Simulation summary

pristine iridium (111) substrate, surface Ir atom (bonded to H and 9 Ir, and to Si of the adsorbate; 0.2 Å above the adsorbate-free surface's top heavy atom) beside reacted SiHMe3 (split into C3H9Si (on Ir) and H (on Ir)), adsorption density 0.98 nm⁻² by r2SCAN+rVV10 (remark: other products may be lower) → bond length Ir-H 1.80 Å, shortest bond length Ir-Ir 2.69 Å, longest bond length Ir-Ir 2.82 Å, bond length Ir-Si (to the adsorbate) 2.43 Å